Calculated properties

Crystal, Symmetry, Case, Theory, Remark, Log10 of the vacancies per host atom needed to trap half of the S (100 °C), Log10 of the vacancies per host atom needed to trap half of the S (400 °C), Log10 of the vacancies per host atom needed to trap half of the S (800 °C)
Rh, Fm3̄m, bound vacancy–sulfur pair, r2SCAN+rVV10 on rescaled r2SCAN geometries, not checked against measurements, -42.5, -24.4, -16.1
CuAl₂, I4/mcm, V_Al–S complex, DFT (r2SCAN), not checked against measurements, -18.7, -10.9, -7.3